First-principles data

r2SCAN+SOC gives a neutral Ba vacancy defect in BaPtAl2 intermetallic (R3m) (supercell of 32 atoms) a D(E) averaged from about 0.4 eV below to about 0.4 eV above EF of 0.533 states/eV per atom.
WC predicts that a substitutional Ge impurity at the Ga site (next to 1 P and 3 Sb) in Ga3PSb2 (P3m1) (16.7% Ge-doped) has a D(E) averaged from about 0.4 eV below to about 0.4 eV above EF of 0.236 states/eV per atom.
DFT-PBEsol gives TaNbNi intermetallic (Fddd) a D(E) averaged from about 0.4 eV below to about 0.4 eV above EF of 1.038 states/eV per atom, an isotropic shear modulus μ (Hill approximation) of 73.64 GPa, a Young's modulus (Voigt–Reuss–Hill average) of 198.8 GPa, a Voigt-Reuss-Hill Poisson ratio ν_VRH of 0.350, an isotropic aggregate VP of 5.136 km/s and a speed of sound (shear waves, polycrystal) of 2.469 km/s.
EV93 predicts that Mg2BiO4 (I41/amd) has a D(E) averaged from about 0.4 eV below to about 0.4 eV above EF of 0.284 states/eV per atom.
r2SCAN+D4 gives neutral antisite Cu on the Ga sublattice (5-fold site) in Ca2Cu4ZnGa3 intermetallic (P-4m2) (supercell of 30 atoms) a D(E) averaged from about 0.4 eV below to about 0.4 eV above EF of 0.447 states/eV per atom.
DFT (r2SCAN) gives Sr substituting for Ti in alpha-Ti (P63/mmc) (3.12% Sr) a D(E) averaged from about 0.4 eV below to about 0.4 eV above EF of 1.160 states/eV per atom.
r2SCAN+SOC gives neutral antisite Ru on the Al sublattice (next to 5 Al, 8 Ru and 1 W) in WRu5Al4 intermetallic (P4/mmm) (supercell of 40 atoms) a D(E) averaged from about 0.4 eV below to about 0.4 eV above EF of 0.642 states/eV per atom.
SG4 predicts that Cd substituting for Ga in TaPt9Ga2 (P4/mmm) (1 in 8) has a D(E) averaged from about 0.4 eV below to about 0.4 eV above EF of 0.446 states/eV per atom.